DFT results

Crystal  Space group  Case  Method  Remark  Result
monoclinic hafnium(IV) oxide  -  carbon interstitial, net spin 1 μB at charge -1 and 0 μB at charge -2, in a metastable form at charge -1  r2SCAN  one charge is never the lowest (negative U); the host also self-traps holes; such barriers missed their lab check, and real ones can be far lower  Marcus capture barrier (hole capture at charge -2) 0.58 eV
diamond cubic Si  Fd-3m  Ag on Si's site, net spin 2 μB at charge +1 and 1 μB at charge 0  HISS  the spin is unsure; such barriers missed their lab check, and real ones can be far lower  Marcus capture barrier (electron capture at charge +1) 1.95 eV; Marcus capture barrier (hole capture at charge 0) 0.17 eV
α-quartz silicon(IV) oxide  P3221  gallium–hydrogen complex (Ga_Si–H_i), net spin 1 μB at charge -1 and 0 μB at charge -2, in a metastable form at charge -1  HISS  one charge is never the lowest (negative U); the pair isn't bound at some charges; one vibration describes it poorly; the carrier moves to other atoms on the way, and a lower barrier may exist; such barriers missed their lab check, and real ones can be far lower  Marcus capture barrier (hole capture at charge -2) 1.37 eV
β-Si3N4  P63/m  S on N's site, on the N site with 3 Si neighbours at a mean 1.73 Å, net spin 0 μB at charge +1 and 1 μB at charge 0  DD-r²SCAN  one charge is never the lowest (negative U); one vibration describes it poorly; the carrier changes its orbital on the way; such barriers missed their lab check, and real ones can be far lower  Marcus capture barrier (electron capture at charge +1) 0.00 eV; classical capture barrier from the configuration-coordinate curves (hole capture at charge 0) 1.10 eV; Marcus capture barrier (hole capture at charge 0) 0.57 eV